DFT results

- NpH3CPO5 (P-1): hybrid DFT (HSE06) theoretical band gap 3.68 eV
- Sr24Ti7SnO40 (I-4m2): r2SCANh volume per atom 15.2 A^3/atom